Simulation summary

With HSE06, we obtain for Ir on Hf's site in monoclinic HfO2 (P21/c) (net spin 0 μB at charge +1 and 1 μB at charge 0) (remark: the spin is unsure; a lower electronic state was found; such energies were too low in their lab check) a vertical emission energy if radiative (electron capture at charge +1) of 2.60 eV and a vertical photoionization energy (electron release from charge 0) of 5.43 eV.